Calculated properties

| Compound | Symmetry | Case | Theory | Remark | Result |
|---|---|---|---|---|---|
| a free-standing (11-20) film of 6 cation layers cut from α (corundum, R-3c) Al2O3 | - | indexed on a 4.8 × 4.8 × 13.0 Å cell, with 1 H2O taken up on each face per 36 Å² cell | r²SCAN+rVV10 | not checked against measurements; sensitive to the arrangement of H | vacuum-level difference ΔE_vac between the two sides (absolute value) 0.00 eV; ionisation potential shift relative to the clean slab (measured from the bulk valence band maximum, averaged over the two faces) -1.82 eV |
| reaction Al(acac)(CH3)2* → Al(CH3)2* + acac* on Mo(111) | - | acac: acetylacetonate | RPBE//rev-vdW-DF2 | this method puts whole depositions too far uphill | reaction energy at infinite separation of the adsorbed species -0.31 eV |
| an extra Ti atom in amorphous Cu50Ta50 | - | relaxed from the largest voids, mean over sites | r²SCAN | not checked against measurements; a learned potential made the glass | solution energy referenced to bulk Ti 0.42 eV |
| β-Si₃N₄(101̄0) surface with 4.5 NH₂ groups and 4.5 NH groups per nm² | - | etch step (*N)3Si(NH2) + HF(g) + NH3(g) → (*N)3SiF + NH3(g) + NH3(g) (HF replacing NH2, with NH3 as the proton's relay), A_cell = 1.32 nm² | r²SCAN+rVV10 | - | zero-point correction to the activation barrier (from an intermediate) -0.03 eV; zero-point energy correction to the TS energy with respect to the isolated reactants 0.16 eV; ΔE_ZPE (coadsorption of both molecules, before reaction) 0.17 eV; vibrational zero-point energy of the separated products relative to that of the separated reactants 0.03 eV |
| CH3CH(O)CH2NC adsorbed on Ni-terminated δ-Ni2Si(100) (axes b < a < c) | - | - | RPBE//rev-vdW-DF2 | the same calculation in rev-vdW-DF2 missed its lab check | E_form using CH₄, NH₃, H₂O and H₂ gases as references 5.77 eV |
| chlorine transfer to the surface (SiH₂Cl₂* → SiH₂Cl* + Cl*) on Si-terminated CoSi₂(111) with an initial Si adatom density of 16.1 nm⁻² | - | slab cell with a surface area of 1.12 nm² | RPBE//rev-vdW-DF2 | not checked against measurements | reaction energy at infinite separation of the adsorbed species -0.67 eV |
| second transition state in the aqueous cleavage of the Si-Si bond of Si(SiH3)2(OH)-SiH3 (a cluster model of silicon) by HF2⁻ | - | 6 further explicit waters, etchant at 1 mol/L, associative path; at this point: Si-Si breaks and H transfer | B3LYP-D4/C-PCM | - | d(Si–Si) for the bond to the leaving group 3.755 Å; magnitude of the unstable-mode frequency 36 1/cm |
| HfAl₂O₅ in the amorphous state | - | one He atom, min.-energy site, 1 cell, d(center–nearest atom) = 2.28 Å in pristine glass, min. contact d(He···O) = 2.36 Å | r²SCAN on r²SCAN+rVV10 geometries | not checked against measurements; a learned potential made the glass | gas insertion energy E_ins (w.r.t. the free gas, negative for binding) 0.35 eV |
| BSG (Si₃₀B₈O₇₂, B:Si = 4:15) | - | reaction B-O + NH3 → B-NH2 + H-O of one molecule with one B-O bond, at a representative 1.36 Å B–O bond, attacked B coordinated by 3 O, leaving O by 1 B and 1 Si, B–O–Si angle 145° | r²SCAN+rVV10 | this method missed its lab check on reaction energies; the glass is a bond-switching model | change in Gibbs free energy on reaction at 1 bar per gaseous species and 25 °C 0.84 eV; change in Gibbs free energy on reaction at 1 bar per gaseous species and 400 °C 1.46 eV; change in Gibbs free energy on reaction at 1 bar per gaseous species and 900 °C 2.25 eV |
| amorphous In-Ga-Zn oxide (In:Ga:Zn = 1:3:6) | - | O atom (bonded to 2 Ga and 2 Zn; to 1 Ga and 2 Zn without the defect; 3.56 Å from the defect) at interstitial H (charge +1; as a hydroxyl; nearest metals Zn at 2.4 Å, Zn at 2.5 Å, Zn at 2.6 Å, Zn at 2.8 Å and Zn at 2.9 Å) | HSE06 on r²SCAN geometries | such values missed their lab check; a learned potential made the glass; includes a lasting rearrangement of the glass | C_Q(¹⁷O) -3.25 MHz |
| a-InGaZnO₄ (cooling rate 3 K/ps) | - | In atom (neighbours O at 2.05, 2.15, 2.21, 2.23 and 2.56 Å; nearest metal Zn at 3.14 Å; 1.99 Å from the defect) with the most spin in its sphere at an O vacancy (charge +1; the missing O was bonded to 2 In and 1 Zn; nearest metals Zn at 1.9 Å, In at 2.0 Å, In at 2.0 Å, Ga at 3.3 Å and Zn at 3.6 Å) | HSE06 on r²SCAN geometries | a learned potential made the glass; this form is never the stable one in HSE06 | s-channel spin population in the atom's projector augmented-wave sphere 0.055 electrons; spin-up minus spin-down p occupancy of the atom's PAW sphere 0.035 electrons; d spin density integrated over the atom's PAW sphere 0.007 electrons |
| TaN | P-6m2 | free-standing 0.73 nm diameter [10-10] nanowire, 20 atoms per repeat, as Ta10N10 | r²SCAN | magnetic here, unlike the bulk, perhaps spuriously | mean relative bond-length change Δd/d0 on relaxing the ideal bulk-truncated structure -3.7 %; maximum wire width measured from nucleus to nucleus 6.4 Å |
| hydrogen-covered 4H-SiC(0001̄) | - | reaction H(g) + H* → H2(g) (abstraction by a radical) at a surface C atom, in-plane supercell area 0.98 nm² | RPBE//r²SCAN+rVV10 | r2SCAN+rVV10 missed its lab check on barriers | activation barrier relative to the adsorbed state 0.03 eV; energy of the transition state above the separated reactants 0.11 eV; reverse barrier from the adsorbed products 0.42 eV; max(Ej − Ei) over all states i and later states j of the reaction path, including the desorbed state 0.11 eV |
| ordered Hf₀.₅Zr₀.₅O₂ | Pc | Cu incorporated on the Hf sublattice, polar orthorhombic phase, Hf and Zr in alternate (001) planes, charge +1, spin 2, about C1 symmetry, nucleus: O with 1 Cu at 1.98 Å, 2 Zr at 2.14 to 2.34 Å and 1 Hf at 2.24 Å, 1.98 Å from the atom with the most spin | HSE | this charge is never the stable one; a lower, rearranged state exists | smallest-magnitude principal value of the ¹⁷O hyperfine tensor -5.81 MHz; ¹⁷O HFC principal value Aii (second largest in magnitude) -6.08 MHz; ¹⁷O HFC principal value Aii (greatest in magnitude) -31.2 MHz; core-polarisation term of the isotropic ¹⁷O HFCC 6.96 MHz |
| O interstitial in amorphous In-Ga-O (In:Ga = 2:1) | - | at a site where it rests at charge 0 as a peroxide ion, with O bonded to Ga at 2.03 Å, In at 2.17 Å, In at 2.58 Å, and O bonded to Ga at 2.13 Å, In at 2.23 Å | DD-PBE0 | a learned potential made the glass; not checked against measurements, and a related check on crystals missed; a single hole may be bound too weakly; one site in one model | (0/−) CTL below the CBM 0.05 eV; (−/2−) CTL below the CBM 1.53 eV; (0/−) CTL above the VBM 3.17 eV; (−/2−) CTL above the VBM 1.68 eV |
| the gas-phase oxidative addition CoCp(CO) + SiH4 → CoH(SiH3)Cp(CO) | - | - | PBE0-D3(BJ)//ωB97X-D3(BJ) | the same calculation in ωB97M-V missed its lab check on transition metals' reaction enthalpies | enthalpy change of the reaction at 298 K -66.1 kJ mol⁻¹ |
| perovskite-type CaTiO₃ co-doped on the Ti sublattice with 1 Mg and 2 Ta per 8 formula units | - | most stable configuration found, fully relaxed, P1 symmetry, pseudocubic a ≤ b ≤ c | PBEsol on r²SCAN+rVV10 geometries | this method missed its lab check | high-frequency dielectric constant along a 5.52; optical dielectric constant along the b axis 5.54; high-frequency dielectric constant along c 5.39 |
| gaseous Ru(Me-amd)(CO)⁺ | - | triplet, cation of: carbonyl(N,N'-dimethylacetamidinato)ruthenium | ωB97X-D3(BJ) | - | shortest Ru–N bond length (central atom to ligand) 1.889 Å; max. central atom-ligand distance d(Ru-N) 2.100 Å; central atom–ligand distance d(Ru–C) 1.937 Å; C-Ru-N bond angle (min.) 101 °; maximum C-Ru-N angle 167 °; N-Ru-N bond angle 65 ° |
| S at an Al site of the [1̄11] Σ7 (321) symmetric tilt grain boundary in RuAl with the CsCl structure | - | replacing aluminum 2.2 Å from the grain-boundary plane, one solute atom for every 1.00 nm² | r²SCAN | not checked against measurements | segregation energy relative to a substitutional site in bulk RuAl (negative = favorable segregation) -0.58 eV |
| monoclinic hafnium oxide | P2₁/c | H-La pair (Hᵢ–La_Hf), charge +1, spin 1/2, about C1 symmetry, nucleus: H with 1 O at 0.98 Å, 1 Hf at 2.33 Å and 1 La at 2.85 Å, part of the defect, 3.95 Å from the atom with the most spin | DD-PBE0 on HSE06 geometries | - | ¹H Fermi contact coupling -0.02 MHz; T(¹H) (A∥ = A_iso + 2T) 0.86 MHz; Voronoi spin population of the atom 0.000 electrons |
| clean Si(001)-2×1, strained by −3.0% in its plane | - | reaction Ge (adatom) + Si (top layer) → Ge (top layer) + Si (adatom) (an adatom's exchange into the top layer), 2.22 nm² cell | rev-vdW-DF2//r²SCAN+rVV10 | not checked against measurements; a spin crossing wasn't calculated; a structure isn't fully relaxed; its electronic state is in doubt | E_act 1.21 eV; ΔE‡_rev 0.88 eV |
| Ga₂O₃ in the amorphous state | - | O atom (neighbours Ga at 1.87 Å (which has 4 O), Ga at 1.88 Å (5 O), Ga at 1.92 Å (3 O); 2.99 Å from the defect) at an O vacancy (charge +1; the missing O was bonded to 3 Ga; nearest metals Ga at 1.7 Å, Ga at 2.0 Å, Ga at 2.3 Å, Ga at 3.1 Å and Ga at 3.2 Å) | HSE06 on r²SCAN geometries | a learned potential made the glass; this form is never the stable one in HSE06 | s-channel spin population in the atom's projector augmented-wave sphere 0.007 electrons; spin-up minus spin-down p occupancy of the atom's PAW sphere 0.057 electrons |
| rearranged form of amorphous SiO2 with F | - | one impact of a neutral 15 eV Ar atom, incident along the normal, on a line that passes 0.56 Å from F 1.4 Å below the top and 0.92 Å from Si 2.3 Å below the top, slab at 0 K, at the moment of the greatest force on the projectile | r²SCAN+rVV10 on r²SCAN geometries | not checked against measurements; one trajectory, not a mean; a learned potential made the glass | E_pot relative to the resting slab plus the isolated projectile 5.32 eV |
| gas-phase reaction ZnBr2 + HF → ZnFBr + HBr | - | - | transition-state theory on CCSD(T)//PBE0-D3(BJ) | not checked against measurements; the saddle lies below the separated products; the barrier from the reactants' complex may be much higher | log10 of the pseudo-first-order rate constant in s⁻¹ at 100 Pa of co-reactant and 200 °C -1.4; log10 of the pseudo-first-order rate constant in s⁻¹ at 100 Pa of co-reactant and 300 °C -0.4; log10 of the pseudo-first-order rate constant in s⁻¹ at 100 Pa of co-reactant and 400 °C 0.3 |